First-principles data

formula & symmetry & system & functional & remark & result \\
\hline
Rb₂Pt₂RhS₄ & Fmmm & - & r2SCAN+rVV10 & - & largest spin magnetic moment in an atom-centered sphere 0.57 μB \\
Pt₂HfSn & Cmcm & - & r²SCAN & - & reflectance at 450 nm 48 %; reflectance at 550 nm 51 %; reflectance at 633 nm 51 %; reflectance at 650 nm 51 % \\
Fr₃Cm(PO₄)₂ & P-3m1 & - & HSE & - & calculated direct band gap 5.78 eV; calculated Eg^SOC 5.09 eV \\
CrNiPt₁₄ & P4/mmm & - & r²SCAN & - & cell volume per atom 14.9 Å^3/atom \\
Sc₂Ni₂Ga & Immm & - & r²SCAN & - & bare Drude plasma energy 4.12 eV; minimum principal-axis bare plasma energy ħω_p,min 2.31 eV; energy of the lowest-lying plasmon 14.03 eV; plasmonic quality factor −ε1/ε2 at 633 nm 0.02; solar absorptance αs (opaque) 42 %; daylight transmission at 10 nm thickness 26 % \\
Pd₃Pt₂In₂ & C2/m & - & r²SCAN & - & bare Drude plasma energy 5.35 eV; minimum principal-axis bare plasma energy ħω_p,min 4.57 eV; plasmonic quality factor −ε1/ε2 at 633 nm 0.46; solar absorptance αs (opaque) 35 %; daylight transmission at 10 nm thickness 29 %; width of the photon-energy range with hyperbolic dispersion 0.00 eV \\
Sc5Zr4Zn & P4/mmm & - & r²SCAN & - & width of the photon-energy range with hyperbolic dispersion 0.00 eV; mean ε2 over 800–2500 nm (interband only, no Drude term) 44 \\
LaRu₂Sn₂ & I4/mmm & - & r²SCAN & - & mean ε2 over 800–2500 nm (interband only, no Drude term) 20 \\
Mg₂Ag₇Sn₂Sb & Cmmm & 121Sb Mössbauer parameters & r²SCAN & - & Sb isomer shift relative to InSb -1.52 mm/s; nuclear quadrupole coupling constant of antimony 2.18 mm/s; Sb-site Vzz -4.97 ×10²¹ V/m²; Sb quadrupolar asymmetry parameter ηQ 0.34 \\
ScHf3Ga12 & P4mm & - & r²SCAN & - & Sc 3d PDOS at EF (states/eV/Sc atom) 0.38; Hf 5d PDOS at EF (states/eV/Hf atom) 0.38; Ga 4s PDOS at EF (states/eV/Ga atom) 0.036; Ga 4p PDOS at EF (states/eV/Ga atom) 0.11 \\
Y8CTe3S3 & R-3m & - & r2SCAN+rVV10 & - & formation energy -1.62 eV per atom \\
Ag12Zn3In & P4/mmm & - & r²SCAN & - & bulk modulus 101 GPa \\
NbCoGa & P6₃/mmc & - & r²SCAN & - & ρλ along the worst axis 18.3 ×10⁻¹⁶ Ω m² \\
AgIn(BF₄)₂ & P-3 & - & r²SCAN & - & electron band mass 0.78 m_0 \\
Li₂SrUTe₄ & P2/m & - & r2SCAN+rVV10 shifted to the HSE06 gap & - & static refractive index n(0) 2.60; ion-clamped dielectric constant 6.78; index of refraction n for 589 nm light 2.99; birefringence Δn at long wavelengths 0.168; Δn(589 nm) 0.287; direct optical absorption onset E_onset at 1 μm⁻¹ 2.01 eV \\
Y12Fe6In & Im-3 & - & r²SCAN & metallic, and in good metals electrons carry most of the heat & bulk modulus divided by modulus of rigidity 1.88; longitudinal elastic wave velocity (vl) 4.17 km s⁻¹; shear wave velocity 2.33 km s⁻¹; Debye sound velocity vD 2.59 km s⁻¹; θD 264 K; κ_min 0.57 W/m-K \\
C₂₀H₁₇F₅N₂O₂ & P1 & - & r2SCAN+rVV10 & - & bulk modulus divided by modulus of rigidity 1.99; longitudinal elastic wave velocity (vl) 3.45 km s⁻¹; shear wave velocity 1.89 km s⁻¹; Debye sound velocity vD 2.11 km s⁻¹; θD 299 K; κ_min 0.91 W/m-K \\
Pd₂CuZn & P4/mmm & - & r²SCAN & - & N(EF) 0.17 per eV per atom \\
HgZn₂In₂Cl₆ & P-1 & - & r2SCAN+rVV10 & - & In 5p electron count per atom (filled states) 1.0; Cl 3p electron count per atom (filled states) 5.6; occupied Cl 3p band center relative to the valence band maximum -3.69 eV \\
Sc6AsTe3Se2 & C2/m & - & r²SCAN & - & average Sc Bader charge 1.56 e; average As Bader charge -2.07 e; average Te Bader charge -1.36 e; average Se Bader charge -1.61 e \\
K₂Zn(SO₄)₂ & P2₁/c & - & r²SCAN & - & formation energy -1.84 eV per atom \\
CrRhAsO₆ & P-31c & - & r2SCAN+U & - & average volume of chromium atoms by Bader partitioning 7.1 Å3; average volume of rhodium atoms by Bader partitioning 11.4 Å3; average volume of arsenic atoms by Bader partitioning 5.8 Å3; average volume of oxygen atoms by Bader partitioning 10.4 Å3 \\
Zr₃Sn & Cmcm & - & r²SCAN & - & mean ε2 over 800–2500 nm (interband only, no Drude term) 40 \\
NiAl2Cl8 & C2/c & - & r2SCAN+U+rVV10 & - & average volume of nickel atoms by Bader partitioning 10.2 Å3; average volume of aluminum atoms by Bader partitioning 4.6 Å3; average volume of chlorine atoms by Bader partitioning 31.1 Å3 \\
PtGeTe & Pbca & - & r²SCAN & - & Te 5s electron count per atom (filled states) 1.8; occupied Te 5s band center relative to the valence band maximum -11.87 eV; Te 5p electron count per atom (filled states) 4.1; occupied Te 5p band center relative to the valence band maximum -3.64 eV \\
TaF5 & C2/c & - & r2SCAN+rVV10 shifted to the HSE06 gap & - & nc(589 nm) 1.52; refractive index at 589 nm for light polarized along b 1.61; index of refraction for 589 nm light polarized perpendicular to the bc-plane 1.64 \\
PbAcO2F & P21/m & - & r²SCAN & - & Pb 6s electron count per atom (filled states) 1.7; occupied Pb 6s band center relative to the valence band maximum -5.85 eV; Pb 6p electron count per atom (filled states) 1.1; occupied Pb 6p band center relative to the valence band maximum -2.25 eV; Ac 6d electron count per atom (filled states) 1.0; occupied Ac 6d band center relative to the valence band maximum -3.09 eV \\
Ga₂ZrBr₄Cl₂ & C2/m & - & r2SCAN+rVV10 & - & Ga 4s electron count per atom (filled states) 1.9; occupied Ga 4s band center relative to the valence band maximum -2.65 eV; Ga 4p electron count per atom (filled states) 0.8; Zr 4d electron count per atom (filled states) 2.5; Br 4p electron count per atom (filled states) 5.3; occupied Br 4p band center relative to the valence band maximum -1.98 eV \\
Ca₅In₂Sb₆ & Pbam & - & r2SCAN+rVV10 & - & conduction-band effective mass along c 0.22 m_0; electron mass parallel to the b-axis 0.27 m_0; electron effective mass along [100] 1.7 m_0 \\
Ce5YS6 & C2/m & - & r²SCAN & - & formation energy -2.33 eV per atom \\
In₃GaBr₆ & Cmc2₁ & - & r2SCAN+rVV10 & - & Ga-site Vzz 1.79 ×10²¹ V/m²; Ga quadrupolar asymmetry parameter ηQ 0.89; Ga quadrupolar coupling magnitude 7.39 MHz; highest zero-field quadrupole resonance frequency of the Ga nuclei 4.16 MHz \\
Bi₂Pt₂O₇ pyrochlore & - & - & r²SCAN & - & bulk modulus 199 GPa \\